First-principles data

* Pt2Si (space group P-62m): PBEsol density of states within about 0.2 eV of the Fermi energy 0.198 states/eV per atom
* TiVS4 (space group P-3m1): PBE net magnetic moment μ 0.13 μB per atom
* Na2Mn2PAs (space group P4mm), no spin: PBEsol V/N 16.6 Å³/atom
* Zn4Se3S (space group P-43m): PBEsol V/N 21.6 Å³/atom
* K5AgS3 (space group P-62m), -3% equibiaxial strain in (0001): PBEsol (remark: doubtful) direction-averaged optical dielectric constant 4.024, static refractive index n(0) averaged over directions 2.006
* Sr2TiRuO6 (space group P4/mmm): PBEsol net magnetic moment μ 0.05 μB per atom
* ZrSnSSe3, ultrathin sheet, uniaxially strained by +1.2% along a shortest lattice vector: rSCAN calculated VBM–CBM gap 0.00 eV
* CdAs2O6 (space group P-31m), +3% equibiaxial strain in (0001): HSE06+D3(BJ) calculated VBM–CBM gap 3.29 eV
* Cr3GaO (space group Pm-3m), at the lattice parameters of Cr3GaN: PBEsol highest spin magnetic moment among all atomic sites 0.000 μB, Poisson's ratio (Voigt–Reuss–Hill average) 0.288, aggregate compressional wave velocity V_P 7.478 km/s, transverse wave speed c_T in a polycrystalline solid 4.083 km/s, Debye temperature from elastic wave velocities 613.7 K
* MnZn3 (space group Pm-3m): PBE (remark: not the ground state) net magnetic moment μ 0.65 μB per atom
* rocksalt AgCl, +1.5% uniaxial deformation along [110], cell otherwise fixed: LDA (remark: doubtful) hole eff. mass (directional harmonic avg.) 0.648 m_0
* permingeatite (Cu3SbSe4), +1% equibiaxial strain in (001): PBEsol density of states within about 0.2 eV of the Fermi energy 0.332 states/eV per atom, strain energy per atom 0.899 meV atom⁻¹, average in-plane stress (tensile positive) 0.650 GPa
* Pb2HfTiO6 (space group P4mm): PBE V/N 13.8 Å³/atom
* RbC8 (space group Fddd), at 16 GPa: LDA (remark: doubtful) density of states within about 0.4 eV of the Fermi energy 0.163 states/eV per atom
* BiAlO3 (space group I4/mcm), under 16 GPa pressure: PBEsol unit-cell parameter a 5.167 angstrom, lattice constant c 7.460 angstrom, D_calc 9.472 g/cm3, average distance from each atom to its closest neighbor 1.966 angstrom, ⟨d⟩ from the Bi site to its 8 NNs 2.495 angstrom [lab value: BiAlO3 (perovskite, R3c) at ambient pressure: density = 8.201 g/cm³ (from unit-cell volume)]
* CaIn2Si2 (space group P4mm), +1% equibiaxial strain in (001): r²SCAN (remark: doubtful) density of states within about 0.2 eV of the Fermi energy 0.162 states/eV per atom
* LiLa2TaO6 (space group P21/c), +2% biaxial strain in the (001) plane: PET-MAD-S 1.6 (machine-learned potential) strain energy per atom 4.883 meV atom⁻¹, average in-plane stress (tensile positive) 2.880 GPa
* Zr3NiSi4 (space group Pm), on the lattice of Ti3NiSi4: PBEsol calculated VBM–CBM gap 0.00 eV
* Sn3Si7 (space group R3m), -0.8% equibiaxial strain in (0001): r²SCAN lattice strain Δd/d_0 of the (0001) planes 0.341 %
* KLaIrO4 (space group I4mm): vdW-DF-cx V/N 13.8 Å³/atom
* BaSrTiSnO6 (space group F-43m), -4.5% equibiaxial strain in (001): LDA D_calc 6.851 g/cm3, average distance from each atom to its closest neighbor 2.057 angstrom, shortest Ba nearest-neighbour distance 2.684 angstrom, distance from Ba to its farthest first-shell neighbor 2.795 angstrom, lattice strain Δd/d_0 of the (001) planes 3.251 %
* Ag3Au3Sn2 (space group P-6m2): PBEsol V/N 18.4 Å³/atom
* YMn3Ta3Ge6 (space group P6mm): PBEsol V/N 16.1 Å³/atom
* In2SeS (space group Pm), Pm ordering, 61% unlike pairs: LDA (remark: doubtful: it includes the strain energy of another functional's geometry) energy difference ΔE with respect to the Pm arrangement having 50% dissimilar-atom pairs -1.470 meV atom⁻¹
* Zn2SnSiO6 (space group R3), +1% biaxial strain in the (11-20) plane: PET-MAD-S 1.6 (machine-learned potential) strain energy per atom 2.340 meV atom⁻¹, average in-plane stress (tensile positive) 3.760 GPa
* MgZn2Se3 (space group P3m1): LDA (VWN) m_e* 0.11 m_0
* Fe4Co3Pd (space group P4/mmm): PBE heat of formation 0.00 eV/atom
* Zr3HfSe8 (space group R-3m): PBEsol V/N 21.1 Å³/atom
* Ga6P3As2Sb (space group Cm): MACE-MPA-0+D3(BJ) (machine-learned potential) lowest optical phonon frequency at Γ (imaginary shown as negative) 57.96 cm-1
* TiSiC2 (space group P3m1), +3% biaxial strain in the (0001) plane, other dimensions held: HSE06 calculated minimum direct energy gap 2.271 eV
* Ba2AlNbO6 (space group Fm-3m): SevenNet-0 (machine-learned potential) (remark: without LO-TO splitting) maximum zone-center phonon frequency (no LO-TO splitting) 727 cm-1
* HfTiS4 (space group P2/m): CHGNet 0.3.0+D3(BJ) (machine-learned potential) lowest optical phonon frequency at Γ (imaginary shown as negative) 58.51 cm-1